Calculated properties

With rev-vdW-DF2, we obtain for Ru(C2H5)Cp(CO)2 adsorbed on Ru(10-15) precovered with 5.9 O per nm² (1.69 nm² of surface per periodic cell) (remark: the layer rearranges into a higher form than its reference, and a lower one may exist; the search may have missed a lower arrangement of the layer) a shortest ruthenium-ruthenium bond from adsorbate to surface of 2.70 Å, a d(C_ads–Ru_surf), shortest of 2.10 Å, a d(O_ads–Ru_surf), shortest of 2.18 Å, a longest Ru-C bond length in the adsorbate of 2.30 Å, a longest C-C bond length in the adsorbate of 1.52 Å and a longest C-O bond length in the adsorbate of 1.24 Å.